{"compound": "Sn₂S₃", "space_group": "R3̄", "method": "DFT (LDA)", "remark": "doubtful: the gap is so narrow that the bands may be inverted", "hole mass (harmonic mean over directions) [m_e]": 1.572}